Computed values

According to SCAN, WCrO6 [P4/mmm] (remark: doubtful: it includes the strain energy of another functional's geometry) has a formation energy of -1.69 eV/atom.
At the LAK level, Mg3Au [P63/mmc] (remark: doubtful: it includes the strain energy of another functional's geometry) shows a formation energy of -0.36 eV/atom.
At the PET-OMat-S (machine-learned potential) level, SnC5Si2 [Cm] shows a formation energy of 0.62 eV/atom.
According to DFT (PBE), ordered AgSe0.5Te0.5 [R-3m] has a formation energy of -0.01 eV/atom.
At the r2SCAN meta-GGA level, K2TaNbO6 [Fm-3m] shows a formation energy of -2.85 eV/atom.
At the r2SCAN meta-GGA level, AuSn3 [Fm-3m] (remark: doubtful: it includes the strain energy of another functional's geometry) shows a formation energy of 0.21 eV/atom.
At the PET-OMAD-S (machine-learned potential) level, Ge2Si [C2/m] shows a formation energy of 0.01 eV/atom.
At the DFT (PBE) level, InGa2Sb3 [Imm2] shows a formation energy of -0.14 eV/atom.
At the optB88-vdW level, Mg3STe2 [P-3m1] (remark: doubtful: it includes the strain energy of another functional's geometry) shows a formation energy of -1.09 eV/atom.
According to DFT-LDA, aurous iodide (AuI) [P63mc] has a formation energy of -0.12 eV/atom. As measured, AuI (P42/ncm) has a formation enthalpy of 0.8 kJ/mol (298 K).
According to DFT (PBE), ordered In0.5Ga0.5Sb [P3m1] has a formation energy of -0.11 eV/atom.
At the DFT (PBE) level, BNbC2 [R3m] shows a formation energy of 0.52 eV/atom.
At the PBE+D3(BJ) level, SiCO4 [Cmmm] shows a formation energy of -0.91 eV/atom.
At the r²SCAN+rVV10 level, Ca3In2As4 [Pnnm] (remark: doubtful: it includes the strain energy of another functional's geometry) shows a formation energy of -1.02 eV/atom.
At the DFT (PBEsol) level, ordered Ta0.5Nb0.5 [R-3m] (remark: doubtful: it includes the strain energy of another functional's geometry) shows a formation energy of 0.31 eV/atom.
According to DFT (PBEsol), ordered PbMnP0.25As0.75 [Pmm2] has a formation energy of -0.05 eV/atom.